Task: estimate the PBEsol on HSE06 geometries result for a W$_\text{Zr}$ center in monoclinic ZrO$_{2}$ (space group P2$_{1}$/c) (charge -1, spin 3/2, about C1 symmetry, nucleus: Zr with 7 O at 2.05 to 2.27 Å, 3.18 Å from the atom with the most spin) (remark: not checked against measurements).
Answer: ⁹¹Zr nuclear quadrupole coupling constant (NQCC) -19.6 MHz